DFT results

Ba$_3$FeRhO$_7$ (I4mm) by r²SCAN (remark: the magnetic order is undecided) -> magnetization M 0.41 Bohr magnetons per atom